adsorbed Al(CH3)2Cl splitting into adsorbed Al(CH3)Cl and adsorbed CH3 on the Al-terminated (100) facet of RuAl, precovered with 1.9 PF3 nm⁻², 1.07 nm² surface supercell by optB88-vdW//rev-vdW-DF2 (remark: the same calculation in rev-vdW-DF2 missed its lab check on clean surfaces' barriers; an adsorbed state may be short-lived; the surface itself rearranges) → barrier height from the adsorbed reactant to the transition state 0.70 eV
the reaction CH2NH* → CHNH* + H* on Al/Cu-terminated η2-CuAl(001) (axes b < c < a) by RPBE//rev-vdW-DF2 → barrier height from the adsorbed reactant to the transition state 0.69 eV, apparent activation barrier, referenced to the gas-phase reactant -0.81 eV
Rh(CH2CHCH2)(CO)2(a) → Rh(CO)2(a) + CH2CHCH2(a) on Rh(211) precovered with 7.5 × 10¹⁴ CO/cm², 1.07 nm² surface supercell by rev-vdW-DF2 (remark: this method missed its lab check on clean surfaces' barriers; the layer rearranges into a higher form than its reference, and a lower one may exist) → barrier height from the adsorbed reactant to the transition state 0.79 eV, apparent activation barrier, referenced to the gas-phase reactant -1.89 eV
surface reaction CH3CH(CH3)OH(ads) → CH3C(CH3)OH(ads) + H(ads) on Cp-covered Mo(110) (2.3 Cp nm⁻²), 1.75 nm² surface supercell by rev-vdW-DF2 (remark: this method missed its lab check on clean surfaces' barriers) → barrier height from the adsorbed reactant to the transition state 0.94 eV
the reaction HCOOH* → CHOH* + O* on Ir(100) by RPBE//rev-vdW-DF2 → barrier height from the adsorbed reactant to the transition state 0.85 eV, apparent activation barrier, referenced to the gas-phase reactant 0.65 eV
Ru(acac)2(CO)2* → Ru(acac)(CO)2* + acac* on Ru(10-15)/Si (5.9 Si per nm²), 1.69 nm² cell, acac: acetylacetonate by rev-vdW-DF2 (remark: this method missed its lab check on clean surfaces' barriers; DFT didn't follow the whole path) → barrier height from the adsorbed reactant to the transition state 0.76 eV, apparent activation barrier, referenced to the gas-phase reactant -1.11 eV
SiHCl3* → SiHCl2* + Cl* on Si-terminated C54-TiSi2(111) with preadsorbed CH3CH(CH3)O at 4.4 nm⁻², 1.36 nm² surface supercell by r²SCAN+rVV10//rev-vdW-DF2 (remark: the same calculation in rev-vdW-DF2 missed its lab check on clean surfaces' barriers; the surface itself rearranges; the layer rearranges into a lower form than its reference; the layer has a lower arrangement that the search missed; counts from the reactant's rearranged layer; the search may have missed a lower arrangement of the layer; the barrier may be too low, as DFT didn't follow the whole path; a lower path may have been missed) → barrier height from the adsorbed reactant to the transition state 1.86 eV
reaction Hf(HCl)Cp2(NH)Cl* → HfCp2(NH)Cl* + HCl* on Hf/N-terminated HfN(100) by r²SCAN+rVV10//rev-vdW-DF2 (remark: the same calculation in rev-vdW-DF2 missed its lab check; an adsorbate's ring lies on the surface, and has nearly left its metal; the barrier may be far too high, as the path may not begin at the reactant's lowest pose; a reactant or product has no intact minimum) → barrier height from the adsorbed reactant to the transition state 2.07 eV
reaction Cu(P(CH3)3)(acac)* → Cu(acac)* + P(CH3)3* on Al-terminated θ-CuAl2(001) precovered with 16.4 H per nm², 1.83 nm² cell, acac: acetylacetonate by RPBE//rev-vdW-DF2 (remark: the surface itself rearranges; a bond is so stretched that an adsorbate may be little more than its pieces; the layer rearranges into a higher form than its reference, and a lower one may exist; an adsorbed state may be short-lived; it may split as it lands; the saddle has no imaginary mode on a rigid slab; may include a further rebuilding of the surface; the reactant is unbound in this method, so this means little) → barrier height from the adsorbed reactant to the transition state 1.08 eV
the reaction CH3OH* → CH2OH* + H* on Al-terminated NiAl(100) by rev-vdW-DF2 (remark: this method missed its lab check) → barrier height from the adsorbed reactant to the transition state 1.20 eV, apparent activation barrier, referenced to the gas-phase reactant 0.17 eV
surface reaction SiH2I2_ad → SiHI2_ad + H_ad on Si-terminated TaSi2(10-12) in the presence of 9.2 coadsorbed Cl per nm², 1.53 nm² surface supercell by r²SCAN+rVV10//rev-vdW-DF2 (remark: the same calculation in rev-vdW-DF2 missed its lab check on clean surfaces' barriers; the surface itself rearranges; the layer rearranges into a lower form than its reference; it may split as it lands; the layer has a lower arrangement that the search missed; counts from the reactant's rearranged layer; the top may be too high, as its layer is in a higher form than the reactant's; may include a further rebuilding of the surface; the layer is metastable) → barrier height from the adsorbed reactant to the transition state 2.32 eV
reaction RuCl2(CO)3* → RuCl2(CO)2* + CO* on Ru/Si-terminated CsCl-type RuSi(110) precovered with 5.1 Cl per nm², 0.97 nm² surface supercell by r²SCAN+rVV10//rev-vdW-DF2 (remark: the same calculation in rev-vdW-DF2 missed its lab check on clean surfaces' barriers; the surface itself rearranges; an adsorbed state may be short-lived; the saddle has no imaginary mode on a rigid slab; the layer rearranges into a higher form than its reference, and a lower one may exist) → barrier height from the adsorbed reactant to the transition state 0.64 eV